Calculations on orthorhombic TiV2W (space group Immm) (ε_biax = -2% in the (100) plane) with MACE-MPA-0 (machine-learned potential) yield a cell volume per atom of 15 Å3/atom.